{"compound": "SrBeAsH", "space_group": "P3m1", "method": "HSE06", "calculated E_gap [eV]": 2.2}
{"compound": "AlCuIrRu (110) surface", "space_group": "No. 99", "system": "d_slab = 4.0 Å", "method": "HSE06", "calculated E_gap [eV]": 0.0}
{"compound": "NiScC2", "system": "(100)-oriented film, ~8 Å thick, outermost Ni replaced by Cu", "method": "PBEsol", "calculated E_gap [eV]": 0.0}
{"compound": "Al2RhNb", "system": "(110)-oriented film, approximately 8 Å thick, indexed in the unit cell of the ordered structure", "method": "HSE06", "calculated E_gap [eV]": 0.0}